1. Mo2IrRh [Cmmm]: r²SCAN electron-phonon coupling constant λ 0.371, electrons' mean free path at 300 K 12.93 nm
2. Co2HfSi2 [I4/mmm], +3% biaxial strain in the (100) plane, other dimensions held: GGA-PBEsol electron-phonon coupling constant λ 0.245, electrons' mean free path at 300 K 8.442 nm
3. orthorhombic NbScB<sub>2</sub> [Amm2, no. 38]: r²SCAN electron-phonon coupling constant λ 0.485, electrons' mean free path at 300 K 3.939 nm
4. cubic Cu<sub>5</sub>Nb [F-43m, no. 216]: GGA-PBEsol (remark: doubtful) electron-phonon coupling constant λ 0.261, electrons' mean free path at 300 K 4.811 nm
5. TaN [Cmcm]: GGA-PBEsol electron-phonon coupling constant λ 0.418, electrons' mean free path at 300 K 10.63 nm
6. Y2PtAu [Amm2], on the lattice of Y2PtCu: GGA-PBEsol electron-phonon coupling constant λ 0.284, electrons' mean free path at 300 K 9.463 nm
7. orthorhombic Hf<sub>4</sub>CN<sub>3</sub> [Cmmm, no. 65]: r²SCAN electron-phonon coupling constant λ 0.593, electrons' mean free path at 300 K 7.017 nm
8. Ti6PtIn [Pm-3]: r²SCAN electron-phonon coupling constant λ 0.440, electrons' mean free path at 300 K 2.800 nm
9. orthorhombic NiHfTi [Fmmm, no. 69], on the lattice of TiTaNi: GGA-PBEsol electron-phonon coupling constant λ 0.504, electrons' mean free path at 300 K 2.261 nm
10. full-Heusler HfNi2Sn [Fm-3m]: GGA-PBEsol electron-phonon coupling constant λ 0.530, electrons' mean free path at 300 K 3.901 nm
11. HfTiC [Pmn21]: r²SCAN electron-phonon coupling constant λ 0.392, electrons' mean free path at 300 K 4.625 nm
12. orthorhombic Ni<sub>2</sub>Sc<sub>2</sub>Si [Immm, no. 71]: r²SCAN electron-phonon coupling constant λ 0.467, electrons' mean free path at 300 K 3.756 nm